DFT results

Q: What does PBE+D3(BJ) give for a neutral vacant Se site (VSe) in 1T-platinum diselenide (27-atom simulation cell, +1.6% equibiaxial strain parallel to (0001))?
A: The density of states within about 0.4 eV of the Fermi level is 0.363 states/eV per atom.

Task: estimate the r²SCAN result for a neutral vacant Sn site (VSn) in ordered Si0.5Ge0.25Sn0.25 (space group P-6m2, No. 187) (32-atom supercell).
Answer: density of states within about 0.4 eV of the Fermi level 0.213 states/eV per atom

Task: estimate the r²SCAN result for Ta2HfC3 (space group P2/m, No. 10).
Answer: density of states within about 0.4 eV of the Fermi level 0.266 states/eV per atom

Task: estimate the GGA-PBE result for neutral interstitial N (N_i) in rock-salt zirconium mononitride (32-atom supercell).
Answer: density of states within about 0.4 eV of the Fermi level 0.310 states/eV per atom

Task: estimate the LAK result for N substituting for C (NC) (site 1 of 2) in Si5C3Ge2 (space group I-4m2, No. 119) (doped with 16.7% nitrogen).
Answer: density of states within about 0.4 eV of the Fermi level 0.121 states/eV per atom

Task: estimate the GGA-PBEsol result for a neutral vacant Te site (VTe) (site 1 of 4) in diindium tritelluride (space group Immm, No. 71) (30-atom supercell).
Answer: density of states within about 0.4 eV of the Fermi level 0.480 states/eV per atom

Task: estimate the GGA-PBE result for Bi substituting for Si (BiSi) (next to 5 Co, 2 Ru and 6 Si) in Co3RuSi4 (space group R3, No. 146) (doped with 6.25% bismuth).
Answer: density of states within about 0.4 eV of the Fermi level 0.509 states/eV per atom, spin polarisation near the Fermi level -21.11 %, net spin moment of the cell 2.83 μB and largest spin moment on one atom 0.346 μB

Task: estimate the GGA-PBEsol result for a neutral O vacancy (next to 3 Al and 1 Cu) in MgCuAl4O8 (space group F-43m) (28-atom cell) (remark: doubtful: the average over energy may be far from the value at the Fermi level itself, and can even change the other way).
Answer: density of states within about 0.4 eV of the Fermi level 0.099 states/eV per atom